| Crystal | Space group | System | Theory | r²SCAN adsorption energy of F [eV] |
|---|---|---|---|---|
| Ta₅Nb₃ | P4/mmm, no. 123 | - | r²SCAN | -2.201 |
| CaTi₂N₃ (0 1 0) | Immm, no. 71 | - | r²SCAN | -2.274 |
| Ti₆GaSb (1 0 0) | Pm-3, no. 200 | - | r²SCAN | -2.716 |
| NbCo₂B₄ (0 1 0) | Immm, no. 71 | slab: large | r²SCAN | -2.186 |